Simulation summary

* CuFeRh2O5 [P-6m2]: LDA+U spin-spiral rotation angle per unit length (generalized Bloch theorem) 771 ° per nm
* hexagonal Sr3MnAsF5 [P63mc, no. 186]: LDA+U spin-spiral rotation angle per unit length (generalized Bloch theorem) 572 ° per nm
* orthorhombic Sr2RhO5 [Pna21, no. 33]: LDA+U spin-spiral rotation angle per unit length (generalized Bloch theorem) 382 ° per nm
* tetragonal Mn2CoGe [I-4m2, no. 119]: DFT (LDA) spin-spiral rotation angle per unit length (generalized Bloch theorem) 205 ° per nm
* Mn2NiSn [F-43m]: DFT (LDA) spin-spiral rotation angle per unit length (generalized Bloch theorem) 0 ° per nm
* orthorhombic BaCuO2 [Cmcm, no. 63]: LDA+U spin-spiral rotation angle per unit length (generalized Bloch theorem) 447 ° per nm
* monoclinic Mg3V2O5 [C2/m, no. 12]: LDA+U spin-spiral rotation angle per unit length (generalized Bloch theorem) 514 ° per nm